Computed values

* Fe2 Sn1 Ta1 in #225, neutral iron-site vacancy, 32-atom host supercell: DFT (PBEsol) (remark: not the ground state; doubtful) near-Fermi-level density of states (DOS, window half-width ≈ 0.4 eV) 0.594 states/eV per atom, spin polarisation in the vicinity of the Fermi level 48.20 %, net spin magnetic moment per cell 6.076 μ_B, largest atomic spin magnetic moment 0.981 μ_B
* MgVRu2 in P4/mmm: DFT (r2SCAN) near-Fermi-level density of states (DOS, window half-width ≈ 0.4 eV) 0.683 states/eV per atom
* Al1 Ni1 Ti2 in #123: DFT (r2SCAN) near-Fermi-level density of states (DOS, window half-width ≈ 0.4 eV) 1.026 states/eV per atom
* Au1 Ba2 Pd4 Sn3 in #115, neutral gold-site vacancy, 40-atom host supercell: DFT-LDA near-Fermi-level density of states (DOS, window half-width ≈ 0.4 eV) 0.556 states/eV per atom
* Ag6 Al1 Ga1 in #123, substitutional lithium on the silver site (next to 8 Ag and 4 Ga), 1 out of 24: DFT (PBEsol) near-Fermi-level density of states (DOS, window half-width ≈ 0.4 eV) 0.292 states/eV per atom
* BaPt4B4 in I4/m, C substituting for B, 1 in 12: r²SCAN+SOC near-Fermi-level density of states (DOS, window half-width ≈ 0.4 eV) 0.238 states/eV per atom
* Co1 Ir3 in #47, substitutional ruthenium on the cobalt site, 12.5% Ru substitution: DFT (PBEsol) near-Fermi-level density of states (DOS, window half-width ≈ 0.4 eV) 1.112 states/eV per atom, spin polarisation in the vicinity of the Fermi level -4.13 %, net spin magnetic moment per cell 8.113 μ_B, largest atomic spin magnetic moment 1.186 μ_B
* Ag1 Pt6 Zr1 in #123, substitutional zinc on the platinum site (next to 4 Ag and 8 Pt), 4.17% Zn substitution: r²SCAN+SOC near-Fermi-level density of states (DOS, window half-width ≈ 0.4 eV) 0.685 states/eV per atom
* Ni2 Ti3 Zr2 in #12, substitutional gold on the nickel site, 1 out of 8: AM05 near-Fermi-level density of states (DOS, window half-width ≈ 0.4 eV) 1.185 states/eV per atom
* protactinium diphosphide (PaP2) in #129, substitutional tungsten on the protactinium site, 1 out of 8: r²SCAN+SOC near-Fermi-level density of states (DOS, window half-width ≈ 0.4 eV) 0.775 states/eV per atom
* As4 P1 Se3 Y8 in #166, neutral antisite arsenic on the selenium sublattice, 32-atom host supercell: DFT (PBEsol) near-Fermi-level density of states (DOS, window half-width ≈ 0.4 eV) 0.254 states/eV per atom
* 6H-barium ruthenium trioxide in #194, substitutional manganese on the ruthenium site (site 2 of 2), 1 out of 6: DFT (PBEsol) (remark: doubtful: the cells may be in different spin or electronic states, so their differences needn't come from the stated change) near-Fermi-level density of states (DOS, window half-width ≈ 0.4 eV) 0.492 states/eV per atom
* Co1 Ge1 Pd1 in #189, neutral germanium-site vacancy (next to 3 Co, 2 Ge and 6 Pd), 27-atom host supercell: HISS (remark: not the ground state) near-Fermi-level density of states (DOS, window half-width ≈ 0.4 eV) 0.222 states/eV per atom, spin polarisation in the vicinity of the Fermi level -17.02 %, largest atomic spin magnetic moment 1.997 μ_B
* Ag4Cu2Al7In in Cm, far pair: vdW-DF-C09 near-Fermi-level density of states (DOS, window half-width ≈ 0.4 eV) 0.341 states/eV per atom
* Ca1 In6 Pd6 in #12, neutral palladium-site vacancy (site 2 of 2), 26-atom host supercell: HSEsol near-Fermi-level density of states (DOS, window half-width ≈ 0.4 eV) 0.394 states/eV per atom
* Fe2 Hg1 Pd12 Zn1 in #139: DFT (PBEsol) near-Fermi-level density of states (DOS, window half-width ≈ 0.4 eV) 0.879 states/eV per atom, spin polarisation in the vicinity of the Fermi level -15.58 %, largest atomic spin magnetic moment 3.204 μ_B, FePd6Zn–FePd6Hg mixing energy (P4/mmm endmembers as reference) 6.882 meV/atom
* Cu1 Ga2 In1 O4 in #12: TM near-Fermi-level density of states (DOS, window half-width ≈ 0.4 eV) 0.119 states/eV per atom
* B4 Mn2 Ta1 in #71, substitutional phosphorus on the boron site (3-fold site), 1 out of 20: DFT (PBEsol) near-Fermi-level density of states (DOS, window half-width ≈ 0.4 eV) 0.378 states/eV per atom, net spin magnetic moment per cell 17.86 μ_B, largest atomic spin magnetic moment 1.895 μ_B
* Mg5LaY2 in I4/mmm, neutral La-on-Y antisite, 40-atom cell: HISS near-Fermi-level density of states (DOS, window half-width ≈ 0.4 eV) 0.554 states/eV per atom
* Cu2C3S3 in P-1: DFT (PBEsol) (remark: doubtful: the average over energy may be far from the value at the Fermi level itself, and can even change the other way) near-Fermi-level density of states (DOS, window half-width ≈ 0.4 eV) 0.211 states/eV per atom
* N1 Pu1 Te1 in #129: SOGGA11 near-Fermi-level density of states (DOS, window half-width ≈ 0.4 eV) 1.653 states/eV per atom, spin polarisation in the vicinity of the Fermi level 71.10 %, largest atomic spin magnetic moment 3.999 μ_B
* Mn12Co12WGe11 in P-62m: DFT (PBEsol) near-Fermi-level density of states (DOS, window half-width ≈ 0.4 eV) 0.841 states/eV per atom, spin polarisation in the vicinity of the Fermi level -13.71 %, largest atomic spin magnetic moment 2.527 μ_B
* SrLaAuIn in F-43m, neutral La-on-In antisite, 32-atom cell: optB88-vdW near-Fermi-level density of states (DOS, window half-width ≈ 0.4 eV) 0.757 states/eV per atom
* Al1 Ru2 Ta3 in #123: hybrid DFT (HSE06) near-Fermi-level density of states (DOS, window half-width ≈ 0.4 eV) 0.459 states/eV per atom
* CaIrPtSi2 in P4/nmm, neutral Ca vacancy, 30-atom cell: DFT (r2SCAN) near-Fermi-level density of states (DOS, window half-width ≈ 0.4 eV) 0.364 states/eV per atom
* Cu2 Ni1 Si1 in #119, neutral antisite copper on the nickel sublattice, 32-atom host supercell: r²SCAN+rVV10 near-Fermi-level density of states (DOS, window half-width ≈ 0.4 eV) 0.378 states/eV per atom
* Co2 Fe3 Ni5 in #156, substitutional copper on the nickel site (site 5 of 5), 5% Cu substitution: DFT (PBEsol) near-Fermi-level density of states (DOS, window half-width ≈ 0.4 eV) 1.297 states/eV per atom, spin polarisation in the vicinity of the Fermi level -33.92 %, net spin magnetic moment per cell 52.6 μ_B, largest atomic spin magnetic moment 2.382 μ_B
* Sc4SnC2Se in P-6m2, neutral Sc vacancy (site 2 of 2), 32-atom cell: r²SCAN+SOC near-Fermi-level density of states (DOS, window half-width ≈ 0.4 eV) 0.261 states/eV per atom
* Fe3 Ir1 Sc2 in #166, substitutional nickel on the iron site, 1 out of 12: HSEsol near-Fermi-level density of states (DOS, window half-width ≈ 0.4 eV) 0.323 states/eV per atom, spin polarisation in the vicinity of the Fermi level -20.14 %, net spin magnetic moment per cell 26.2 μ_B, largest atomic spin magnetic moment 2.995 μ_B
* SrAgCuSi2 in I-4m2, Zn substituting for Ag, 1 in 5: hybrid DFT (HSE06) near-Fermi-level density of states (DOS, window half-width ≈ 0.4 eV) 0.253 states/eV per atom
* Ag2 Pd5 in #15, substitutional lead on the silver site, 25% Pb substitution: DFT-LDA near-Fermi-level density of states (DOS, window half-width ≈ 0.4 eV) 1.084 states/eV per atom
* La4In2O in I4/mmm: DFT (PBEsol) near-Fermi-level density of states (DOS, window half-width ≈ 0.4 eV) 0.969 states/eV per atom